Calculated properties

Compound	Symmetry	Functional	Density [g/cm3]	Mean nearest-neighbour (NN) spacing [angstrom]	Cell parameter a [angstrom]	Cell length c [angstrom]	Average distance from the Ga site to its 3 nearest neighbors [angstrom]
TaGa2	No. 191	DFT-PBEsol	11.30	2.628	4.466	2.726	2.578